First-principles data

With HLE17, we obtain for ScAl4As5 [#82] a calculated smallest direct gap of 2.337 eV.
Calculations on Zr4InO2S [P-6m2] with SevenNet-0 (machine-learned potential) yield an enthalpy of formation of -1.6 eV/atom.
Calculations on Ta2Ru [#164] with WC yield a V/N of 16 Å³/atom.
Calculations on Nb2Ru [#140] (keeping the Nb2Fe lattice) with HSE (remark: without LO-TO splitting) yield a highest Γ-point phonon frequency of 319 cm^-1.
With GGA-PBEsol, we obtain for LaIrZn [#187] (remark: doubtful) a mean Fermi velocity ⟨vF⟩ of 3.687 10⁵ m/s.
With LDA, we obtain for Pt3Si2 [#164] (keeping the Ir3Si2 lattice) a calculated band gap Eg of 0.0 eV.
With r²SCAN, we obtain for MgInGaTe4 [#82] a lowest optical-branch frequency at the BZ center (negative for an imaginary mode) of 55.10 cm^-1.
Calculations on BeCd3Se2Te2 [#42] with SG4 yield an enthalpy of formation of -0.4 eV/atom.